Computed values

Compound & Functional & Remark & log10 of the site-normalized forward rate constant in s⁻¹ at unit coverages, 200 °C & log10 of the site-normalized forward rate constant in s⁻¹ at unit coverages, 300 °C & log10 of the site-normalized forward rate constant in s⁻¹ at unit coverages, 400 °C & lg(k$_{rev}$/s⁻¹) at 300 °C, site-normalised, unit coverages \\
\hline
cyclo[C(CH$_2$O)CHCHCHCH]* + O* → cyclo[C(CHO)CHCHCHCH]* + OH* on Ir(100) & harmonic transition-state theory on optB88-vdW//rev-vdW-DF2 & the same calculation in rev-vdW-DF2 missed its lab check on barriers & 1.1 & 3.2 & 4.7 & 2.2 \\